DFT results

Calculations on CdVF5 (Cmcm) with r²SCAN yield a calculated gap between filled and empty bands at the mesh's k-points, which can be wider than the band gap (0 if under 0.1 eV) of 0.79 eV.
With PBE+U, we obtain for FeCo2F9 (P1, #1) a calculated gap between filled and empty bands at the mesh's k-points, which can be wider than the band gap (0 if under 0.1 eV) of 2.17 eV.
With PBE+U, we obtain for KMn8O13 (R-3, #148) a calculated gap between filled and empty bands at the mesh's k-points, which can be wider than the band gap (0 if under 0.1 eV) of 0.00 eV.
With r²SCAN, we obtain for FeCoAs2O8 (C2, #5) a calculated gap between filled and empty bands at the mesh's k-points, which can be wider than the band gap (0 if under 0.1 eV) of 0.61 eV.
Calculations on EuAl2S4 (Cccm, #66) with PBE+U yield a calculated gap between filled and empty bands at the mesh's k-points, which can be wider than the band gap (0 if under 0.1 eV) of 2.91 eV.
Calculations on KCoZn3F9 (Cc, #9) with PBE+U yield a calculated gap between filled and empty bands at the mesh's k-points, which can be wider than the band gap (0 if under 0.1 eV) of 2.70 eV.
With PBE+U, we obtain for CaYMn2O6 (Pmn21) a calculated gap between filled and empty bands at the mesh's k-points, which can be wider than the band gap (0 if under 0.1 eV) of 0.00 eV.
Calculations on DyGd2Au2Ga9 (C2/m) with PBE+U (remark: 4f levels left out) yield a calculated gap between filled and empty bands at the mesh's k-points, which can be wider than the band gap (0 if under 0.1 eV) of 0.00 eV.
With GGA-PBE, we obtain for CrFeP (Pnma, #62) a calculated gap between filled and empty bands at the mesh's k-points, which can be wider than the band gap (0 if under 0.1 eV) of 0.29 eV.
With PBE+U, we obtain for LiCr3O6 (P2, #3) a calculated gap between filled and empty bands at the mesh's k-points, which can be wider than the band gap (0 if under 0.1 eV) of 0.59 eV.
Calculations on NdCr4Al8 (I4/mmm) with GGA-PBE (remark: 4f levels left out) yield a calculated gap between filled and empty bands at the mesh's k-points, which can be wider than the band gap (0 if under 0.1 eV) of 0.00 eV.
Calculations on YCoWO6 (P-31c) with r²SCAN yield a calculated gap between filled and empty bands at the mesh's k-points, which can be wider than the band gap (0 if under 0.1 eV) of 2.02 eV.
With r²SCAN, we obtain for Mg6MnZnO8 (P4/mmm, #123) a calculated gap between filled and empty bands at the mesh's k-points, which can be wider than the band gap (0 if under 0.1 eV) of 0.65 eV.
Calculations on Ba2CrAsO6 (Fm-3m, #225) with r²SCAN yield a calculated gap between filled and empty bands at the mesh's k-points, which can be wider than the band gap (0 if under 0.1 eV) of 0.54 eV.
With GGA-PBE, we obtain for DyFeGe (Pnma, #62) (remark: 4f levels left out) a calculated gap between filled and empty bands at the mesh's k-points, which can be wider than the band gap (0 if under 0.1 eV) of 0.00 eV.
With PBE+U, we obtain for Sr6ZnV2O12 (C2/m, #12) a calculated gap between filled and empty bands at the mesh's k-points, which can be wider than the band gap (0 if under 0.1 eV) of 1.28 eV.